Simulation summary

1. amorphous SiO2 with 4.1 OH per nm², MoO2Cl2 adsorbed on a full inhibitor layer of butylphosphonic acid (bound by BuPO3H2 + OH* → PC4H10O3* + H2O; 3.4 per nm²), less one molecule per cell,, 1.45 nm² cell: optB88-vdW//r2SCAN+rVV10 (remark: not checked against measurements; one patch of a glass that a learned potential made; the slab has a lower form) adsorption energy of the intact molecule, negative when bound -1.33 eV